Relaxed structures from a DFT study of the Zn vacancy at the Se core of the 30° Shockley partial in ZnSe (F-43m)

They can include metastable forms and reference structures, such as a clean host or a free molecule. Learned potentials proposed many of the starting structures, and made any amorphous part.

The defect in the dipole's cell (Se288Zn287, charge -1, net moment 1 μB), relaxed in r2SCAN:
575
Lattice="21.4935 -19.6491 0.9503 20.2659 19.6491 -1.1305 0 0 16.0278" pbc="T T T"
Zn 13.333 10.17 -0.454
Zn 27.238 10.269 -0.506
Se 27.245 12.697 -0.459
Se 22.655 6.133 -0.353
Zn 17.96 6.893 -0.36
Zn 24.943 6.978 -0.409
Se 17.981 9.367 -0.386
Se 24.937 9.419 -0.422
Zn 20.291 10.197 -0.376
Se 13.361 12.654 -0.442
Zn 15.693 13.452 -0.365
Zn 22.637 13.497 -0.374
Zn 22.697 3.683 -0.274
Se 20.321 12.657 -0.349
Se 22.685 15.949 -0.301
Zn 18.086 16.751 -0.264
Se 25.251 -0.418 -0.069
Zn 20.585 0.397 -0.084
Zn 27.49 0.471 -0.091
Se 23.124 -3.679 0.102
Zn 18.428 -2.855 0.107
Zn 25.425 -2.876 0.122
Se 16.161 -3.699 0.19
Se 30.21 -3.62 0.23
Zn 16.225 -6.112 0.256
Zn 30.191 -6.127 0.316
Se 13.933 -6.985 0.368
Zn 11.602 -2.794 0.518
Zn 9.302 -6.129 0.582
Zn 32.562 -2.918 0.574
Se 9.301 -3.715 0.679
Se 37.241 -3.727 0.663
Zn 4.746 -2.851 0.779
Se 11.71 -0.445 0.813
Se 39.698 -0.434 0.809
Se 4.84 -0.397 0.879
Se 32.773 -0.419 0.861
Zn 9.483 0.303 0.939
Zn 37.42 0.407 0.861
Zn 2.564 0.428 0.953
Se 37.581 2.854 1.065
Zn 5.1 3.692 1.157
Zn 33.08 3.794 1.208
Se 9.766 2.807 1.262
Se 33.064 6.206 1.282
Zn 7.507 6.931 1.323
Zn 30.745 0.671 1.403
Zn 12.189 3.492 1.43
Se 30.752 3.035 1.454
Se 12.151 6.035 1.494
Zn 28.403 7.033 1.467
Se 28.404 9.453 1.485
Se 19.167 6.106 1.649
Se 26.124 6.162 1.591
Zn 14.467 6.854 1.572
Zn 21.463 6.935 1.647
Se 14.491 9.348 1.555
Se 21.462 9.39 1.626
Zn 16.807 10.165 1.612
Zn 23.767 10.23 1.588
Se 16.844 12.639 1.638
Se 23.783 12.676 1.621
Zn 26.097 13.521 1.557
Se 16.912 2.807 1.666
Se 23.891 2.86 1.738
Zn 19.184 3.639 1.718
Zn 26.147 3.728 1.661
Zn 19.166 13.466 1.658
Se 19.221 15.927 1.732
Zn 21.549 16.774 1.713
Se 14.905 -0.489 1.944
Se 21.792 -0.419 1.936
Se 28.712 -0.404 1.938
Zn 17.109 0.33 1.945
Zn 24.058 0.416 1.916
Se 24.239 -16.766 2.095
Zn 19.64 -15.949 2.135
Se 19.636 -3.688 2.117
Se 26.643 -3.667 2.146
Zn 21.922 -2.867 2.093
Se 19.702 -13.5 2.214
Se 26.65 -13.49 2.194
Zn 22.024 -12.67 2.183
Se 22.043 -10.216 2.214
Zn 24.362 -9.401 2.217
Se 24.357 -6.939 2.192
Zn 19.689 -6.127 2.196
Zn 26.674 -6.141 2.229
Zn 28.964 -2.892 2.19
Zn 15.045 -2.837 2.245
Zn 15.125 -12.65 2.304
Se 15.109 -10.227 2.349
Se 29.013 -10.232 2.284
Zn 17.419 -9.392 2.265
Se 17.392 -6.961 2.256
Se 31.357 -6.948 2.339
Zn 31.344 -9.444 2.38
Zn 12.788 -6.201 2.4
Se 12.789 -3.815 2.413
Zn 10.458 -9.391 2.504
Zn 33.696 -6.188 2.507
Se 10.454 -6.975 2.562
Se 33.742 -3.702 2.58
Zn 36.096 -2.912 2.67
Zn 8.184 -2.844 2.698
Se 5.855 -3.693 2.769
Zn 40.866 0.413 2.822
Se 1.389 -0.415 2.947
Se 8.195 -0.414 2.891
Se 36.24 -0.442 2.851
Zn 5.962 0.433 2.921
Zn 33.996 0.458 2.886
Zn 36.477 3.709 3.081
Se 6.233 2.885 3.167
Se 34.149 2.884 3.19
Zn 8.631 3.621 3.249
Se 8.649 6.109 3.338
Zn 31.907 7.023 3.306
Se 11.004 9.369 3.446
Zn 29.549 3.829 3.475
Se 29.585 6.234 3.457
Zn 11.001 6.867 3.472
Zn 13.331 10.162 3.549
Zn 27.236 10.264 3.501
Se 27.242 12.691 3.546
Se 13.409 2.76 3.551
Zn 15.704 3.592 3.638
Se 15.669 6.078 3.596
Zn 17.974 6.898 3.642
Zn 24.942 6.976 3.598
Se 17.981 9.368 3.62
Se 24.935 9.416 3.585
Zn 20.291 10.196 3.63
Se 13.36 12.648 3.564
Zn 15.69 13.448 3.641
Zn 22.633 13.494 3.633
Se 20.422 2.85 3.74
Se 27.33 2.893 3.67
Zn 22.698 3.683 3.73
Se 22.654 6.132 3.652
Se 20.317 12.654 3.658
Se 22.675 15.944 3.707
Zn 18.083 16.75 3.743
Se 11.558 -0.593 3.931
Se 25.252 -0.418 3.939
Zn 13.806 0.295 3.914
Zn 20.617 0.403 3.934
Zn 27.49 0.47 3.916
Se 18.363 -0.433 3.965
Se 20.764 -16.782 4.13
Zn 23.098 -15.945 4.104
Se 23.126 -3.68 4.109
Zn 18.466 -2.869 4.126
Zn 25.426 -2.876 4.129
Se 23.168 -13.488 4.182
Zn 18.565 -12.668 4.227
Zn 25.502 -12.676 4.197
Se 25.526 -10.209 4.224
Zn 20.882 -9.398 4.22
Se 20.866 -6.95 4.202
Se 27.865 -6.931 4.245
Zn 23.172 -6.135 4.189
Se 16.203 -3.733 4.233
Se 30.209 -3.621 4.237
Se 16.247 -13.503 4.297
Se 18.57 -10.226 4.265
Zn 27.856 -9.413 4.278
Zn 16.236 -6.153 4.279
Zn 30.19 -6.128 4.323
Zn 13.955 -9.426 4.376
Se 13.945 -7.013 4.397
Zn 11.633 -2.941 4.403
Se 11.626 -10.209 4.491
Zn 9.299 -6.141 4.583
Zn 32.561 -2.918 4.581
Se 9.299 -3.724 4.671
Se 37.239 -3.73 4.67
Zn 4.734 -2.856 4.787
Se 39.697 -0.435 4.816
Se 4.795 -0.403 4.908
Se 32.774 -0.42 4.869
Zn 9.547 0.33 4.923
Zn 37.419 0.407 4.869
Zn 2.531 0.432 4.973
Se 37.58 2.855 5.074
Zn 5.091 3.697 5.17
Zn 33.08 3.793 5.217
Se 9.812 2.797 5.264
Se 33.065 6.205 5.291
Zn 7.503 6.929 5.333
Zn 30.746 0.67 5.41
Se 30.752 3.035 5.462
Zn 12.202 3.517 5.509
Se 12.161 6.036 5.498
Zn 28.405 7.036 5.474
Se 28.407 9.457 5.491
Se 26.126 6.164 5.597
Zn 14.479 6.86 5.586
Se 14.491 9.349 5.562
Se 21.464 9.393 5.632
Zn 16.809 10.166 5.62
Zn 23.77 10.233 5.595
Se 16.843 12.638 5.645
Se 23.786 12.678 5.627
Zn 26.1 13.525 5.562
Se 16.934 2.83 5.693
Se 23.892 2.862 5.744
Zn 19.222 3.649 5.73
Zn 26.149 3.729 5.668
Se 19.172 6.112 5.657
Zn 21.47 6.939 5.654
Zn 19.164 13.465 5.666
Se 19.218 15.926 5.74
Zn 21.545 16.772 5.722
Se 28.712 -0.403 5.946
Zn 17.151 0.375 5.931
Zn 24.068 0.419 5.928
Se 14.893 -0.444 6.03
Se 21.803 -0.42 5.955
Se 24.23 -16.764 6.105
Zn 19.637 -15.948 6.143
Se 19.651 -3.692 6.139
Zn 21.937 -2.869 6.106
Se 19.7 -13.5 6.223
Se 26.646 -13.487 6.203
Zn 22.023 -12.67 6.191
Se 22.041 -10.216 6.222
Zn 24.361 -9.401 6.223
Se 24.357 -6.938 6.2
Zn 19.698 -6.134 6.209
Zn 26.673 -6.14 6.236
Se 26.644 -3.666 6.154
Zn 15.009 -2.874 6.203
Zn 28.963 -2.89 6.196
Zn 15.126 -12.657 6.318
Se 29.012 -10.235 6.29
Zn 17.423 -9.4 6.282
Se 17.402 -6.969 6.283
Se 31.357 -6.952 6.344
Se 15.114 -10.234 6.371
Zn 31.343 -9.448 6.383
Zn 12.783 -6.17 6.399
Se 12.751 -3.767 6.409
Zn 10.462 -9.385 6.51
Zn 33.695 -6.19 6.512
Se 10.456 -6.966 6.567
Se 33.742 -3.704 6.586
Zn 36.096 -2.913 6.677
Zn 8.194 -2.832 6.694
Se 5.864 -3.688 6.77
Zn 40.857 0.413 6.835
Se 8.247 -0.405 6.868
Se 36.241 -0.443 6.859
Zn 6.001 0.423 6.899
Zn 33.998 0.459 6.894
Se 1.376 -0.417 6.967
Zn 36.477 3.711 7.092
Se 6.248 2.88 7.166
Se 34.15 2.885 7.199
Zn 8.646 3.602 7.262
Se 8.655 6.097 7.339
Zn 31.909 7.029 7.313
Se 11.005 9.368 7.449
Zn 29.549 3.832 7.482
Se 29.587 6.238 7.464
Zn 11.001 6.867 7.483
Zn 27.239 10.268 7.507
Se 13.419 2.789 7.59
Se 15.675 6.09 7.609
Zn 24.945 6.979 7.605
Se 17.984 9.373 7.628
Se 24.938 9.419 7.592
Zn 13.331 10.164 7.557
Zn 20.296 10.2 7.638
Se 13.36 12.649 7.571
Se 27.245 12.697 7.551
Zn 15.691 13.449 7.649
Zn 22.637 13.497 7.639
Se 27.331 2.896 7.678
Zn 15.722 3.613 7.679
Zn 22.706 3.684 7.739
Se 22.657 6.134 7.661
Zn 17.984 6.905 7.654
Se 20.321 12.658 7.664
Se 22.682 15.948 7.712
Se 11.495 -0.566 7.817
Se 20.428 2.851 7.755
Zn 18.085 16.75 7.752
Zn 20.605 0.403 7.937
Zn 27.494 0.472 7.926
Se 18.336 -0.425 7.964
Se 25.255 -0.418 7.951
Zn 13.676 0.335 8.037
Se 20.761 -16.783 8.138
Zn 23.093 -15.944 8.113
Se 23.13 -3.68 8.123
Zn 18.456 -2.867 8.129
Zn 25.43 -2.875 8.139
Se 23.166 -13.487 8.19
Zn 18.566 -12.669 8.238
Zn 25.498 -12.672 8.205
Se 25.526 -10.206 8.23
Zn 20.885 -9.399 8.231
Se 20.87 -6.951 8.216
Zn 23.176 -6.136 8.2
Se 16.174 -3.695 8.224
Se 30.21 -3.619 8.242
Se 16.247 -13.501 8.311
Se 18.573 -10.227 8.28
Zn 27.855 -9.41 8.282
Se 27.865 -6.928 8.251
Zn 16.226 -6.125 8.283
Zn 30.19 -6.125 8.326
Zn 13.953 -9.403 8.383
Se 13.934 -6.984 8.402
Zn 11.608 -2.854 8.445
Se 11.628 -10.201 8.497
Zn 9.301 -6.13 8.589
Zn 32.562 -2.918 8.587
Se 9.294 -3.714 8.677
Se 37.24 -3.73 8.678
Zn 4.742 -2.851 8.788
Se 39.697 -0.436 8.831
Se 4.821 -0.397 8.899
Se 32.774 -0.419 8.875
Zn 37.42 0.406 8.878
Zn 9.626 0.333 8.992
Zn 2.551 0.43 8.974
Se 37.581 2.853 9.081
Zn 5.098 3.697 9.167
Zn 33.082 3.799 9.224
Se 9.82 2.813 9.286
Se 33.065 6.212 9.299
Zn 7.503 6.932 9.33
Zn 30.748 0.675 9.419
Se 30.753 3.039 9.469
Se 12.162 6.054 9.508
Zn 28.406 7.039 9.481
Se 28.408 9.46 9.498
Zn 12.203 3.538 9.566
Se 26.127 6.166 9.605
Zn 14.481 6.871 9.604
Se 14.494 9.358 9.57
Se 21.468 9.396 9.64
Zn 16.813 10.171 9.629
Zn 23.773 10.236 9.602
Se 23.789 12.681 9.633
Zn 26.103 13.529 9.568
Se 16.937 2.839 9.713
Zn 19.225 3.655 9.747
Zn 26.149 3.731 9.676
Se 19.176 6.117 9.667
Zn 21.474 6.942 9.663
Se 16.847 12.643 9.652
Zn 19.169 13.469 9.673
Se 19.226 15.93 9.747
Zn 21.555 16.775 9.729
Se 23.892 2.862 9.754
Zn 24.059 0.419 9.933
Se 21.789 -0.418 9.958
Se 28.716 -0.401 9.954
Zn 17.137 0.382 9.952
Se 24.237 -16.764 10.108
Se 19.637 -3.686 10.143
Zn 21.926 -2.867 10.112
Se 14.874 -0.421 10.051
Zn 19.639 -15.95 10.152
Se 19.703 -13.502 10.231
Se 26.647 -13.486 10.205
Zn 22.025 -12.671 10.201
Se 22.046 -10.217 10.231
Zn 24.364 -9.401 10.233
Se 24.361 -6.939 10.209
Zn 19.691 -6.128 10.216
Zn 26.677 -6.14 10.243
Se 26.647 -3.665 10.163
Zn 14.996 -2.851 10.228
Zn 28.967 -2.89 10.204
Zn 15.124 -12.638 10.327
Se 29.012 -10.232 10.291
Zn 17.417 -9.384 10.287
Se 17.389 -6.949 10.287
Se 31.357 -6.945 10.348
Se 15.106 -10.211 10.382
Zn 31.341 -9.439 10.384
Zn 12.776 -6.141 10.41
Se 12.733 -3.737 10.422
Zn 10.462 -9.379 10.517
Zn 33.696 -6.187 10.519
Se 10.455 -6.96 10.572
Se 33.742 -3.702 10.592
Zn 36.096 -2.912 10.684
Zn 8.195 -2.83 10.703
Se 5.866 -3.683 10.776
Zn 40.873 0.412 10.843
Se 8.253 -0.398 10.877
Se 36.239 -0.442 10.867
Zn 6.006 0.434 10.9
Zn 33.996 0.46 10.901
Se 1.398 -0.414 10.975
Zn 36.477 3.711 11.096
Se 6.247 2.889 11.168
Se 34.15 2.886 11.204
Zn 8.64 3.629 11.272
Se 8.651 6.12 11.34
Zn 31.91 7.037 11.32
Zn 29.55 3.836 11.489
Se 29.589 6.242 11.471
Zn 10.994 6.899 11.483
Se 11.003 9.393 11.451
Zn 27.239 10.27 11.515
Se 13.41 2.791 11.609
Se 15.675 6.096 11.619
Zn 24.945 6.98 11.613
Se 17.987 9.377 11.636
Se 24.938 9.42 11.599
Zn 13.334 10.172 11.566
Zn 20.298 10.203 11.645
Se 13.362 12.656 11.577
Se 27.244 12.698 11.559
Zn 22.642 13.5 11.647
Se 27.332 2.897 11.685
Zn 15.704 3.612 11.704
Zn 22.702 3.685 11.749
Se 22.657 6.135 11.669
Zn 17.981 6.907 11.665
Se 20.325 12.661 11.672
Zn 15.694 13.453 11.656
Se 22.691 15.951 11.72
Se 20.425 2.854 11.768
Zn 18.087 16.751 11.758
Se 11.518 -0.535 11.913
Zn 20.59 0.404 11.946
Zn 27.491 0.473 11.93
Se 18.323 -0.419 11.973
Se 25.253 -0.417 11.953
Se 20.768 -16.783 12.145
Zn 23.101 -15.946 12.119
Se 23.127 -3.679 12.126
Zn 18.435 -2.858 12.136
Zn 25.428 -2.875 12.145
Se 23.171 -13.489 12.198
Zn 18.567 -12.667 12.242
Zn 25.504 -12.675 12.213
Se 25.529 -10.208 12.238
Zn 20.885 -9.397 12.235
Se 20.87 -6.95 12.217
Zn 23.175 -6.135 12.204
Se 16.154 -3.677 12.242
Zn 13.734 0.321 12.159
Se 16.249 -13.501 12.311
Se 18.574 -10.225 12.278
Zn 27.859 -9.411 12.289
Se 27.867 -6.929 12.258
Zn 16.215 -6.102 12.293
Zn 30.192 -6.127 12.335
Se 30.211 -3.62 12.251
Zn 13.945 -9.37 12.396
Se 13.916 -6.946 12.425
Se 11.628 -10.192 12.506
Zn 11.598 -2.832 12.476
Zn 9.3 -6.134 12.596
Zn 32.562 -2.917 12.595
Se 9.293 -3.719 12.68
Se 37.242 -3.726 12.684
Zn 4.752 -2.847 12.798
Se 39.699 -0.434 12.833
Se 4.854 -0.393 12.917
Se 32.773 -0.418 12.881
Zn 9.603 0.403 12.947
Zn 37.421 0.407 12.883
Zn 2.575 0.428 12.987
Se 37.583 2.854 13.086
Zn 5.101 3.694 13.176
Zn 33.081 3.797 13.23
Se 9.817 2.856 13.281
Se 33.065 6.21 13.303
Zn 7.508 6.938 13.342
Zn 30.745 0.673 13.423
Se 30.752 3.038 13.475
Se 12.152 6.104 13.499
Zn 28.407 7.042 13.488
Se 28.411 9.464 13.506
Zn 12.233 3.602 13.604
Se 26.128 6.167 13.612
Zn 14.481 6.877 13.616
Se 14.497 9.366 13.577
Se 21.467 9.396 13.647
Zn 16.814 10.174 13.637
Zn 23.771 10.237 13.61
Se 23.79 12.683 13.642
Zn 26.106 13.53 13.578
Se 16.923 2.831 13.72
Zn 26.149 3.732 13.683
Se 19.172 6.115 13.674
Zn 21.468 6.941 13.67
Se 16.848 12.646 13.659
Zn 19.17 13.47 13.68
Zn 21.554 16.774 13.734
Se 23.893 2.863 13.761
Zn 19.199 3.649 13.756
Se 19.225 15.93 13.753
Zn 17.036 0.345 13.943
Zn 24.058 0.419 13.937
Se 21.792 -0.418 13.958
Se 28.713 -0.402 13.959
Se 24.242 -16.765 14.116
Se 19.635 -3.685 14.141
Zn 21.921 -2.867 14.114
Zn 19.641 -15.949 14.157
Se 19.703 -13.501 14.236
Se 26.652 -13.488 14.215
Zn 22.026 -12.67 14.206
Se 22.045 -10.216 14.236
Zn 24.364 -9.401 14.239
Se 24.359 -6.939 14.214
Zn 19.69 -6.124 14.217
Se 26.645 -3.666 14.168
Zn 28.965 -2.891 14.211
Zn 14.982 -2.73 14.236
Se 14.796 -0.352 14.205
Zn 15.125 -12.646 14.325
Se 29.014 -10.228 14.301
Zn 17.421 -9.388 14.287
Se 17.394 -6.957 14.278
Zn 26.676 -6.141 14.25
Se 15.111 -10.221 14.371
Zn 31.345 -9.441 14.4
Se 31.359 -6.945 14.358
Zn 12.757 -6.076 14.441
Zn 10.465 -9.371 14.527
Zn 33.697 -6.186 14.528
Se 12.71 -3.663 14.478
Se 10.454 -6.951 14.585
Se 33.743 -3.7 14.6
Zn 8.214 -2.856 14.716
Zn 36.097 -2.911 14.691
Se 5.874 -3.68 14.788
Zn 40.87 0.413 14.845
Se 8.323 -0.414 14.871
Se 36.239 -0.441 14.872
Zn 6.055 0.43 14.924
Zn 33.996 0.459 14.907
Se 1.393 -0.415 14.972
Zn 36.478 3.71 15.101
Se 6.251 2.884 15.177
Se 34.15 2.885 15.21
Zn 8.642 3.633 15.279
Zn 31.908 7.029 15.326
Se 8.655 6.123 15.352
Se 13.339 2.686 15.538
Zn 29.549 3.832 15.495
Se 29.587 6.238 15.477
Zn 11.006 6.883 15.507
Se 11.005 9.384 15.468
Se 15.663 6.066 15.62
Se 27.331 2.895 15.691
Zn 15.575 3.553 15.668
Se 20.423 2.849 15.768
Se 18.33 -0.424 15.961
Zn 23.101 -15.946 16.125
Se 20.767 -16.782 16.151
Se 23.171 -13.489 16.204
Zn 18.567 -12.667 16.247
Zn 25.504 -12.675 16.219
Se 25.529 -10.208 16.245
Zn 20.883 -9.396 16.241
Se 20.866 -6.949 16.222
Zn 23.172 -6.134 16.21
Se 16.248 -13.502 16.315
Se 18.572 -10.226 16.283
Zn 27.859 -9.412 16.299
Se 27.866 -6.93 16.266
Zn 13.95 -9.4 16.383
Se 11.627 -10.201 16.51
